B3PW91 gives orthorhombic InGa3P2Sb2 (Cmm2) (+3% uniaxial strain along [100], other dimensions held) a calculated band gap of 0.8 eV.
r²SCAN gives orthorhombic ordered Ta0.5Nb0.5B2 (Pmmm) (remark: doubtful) a density of states within about 0.4 eV of the Fermi level of 0.305 states/eV per atom.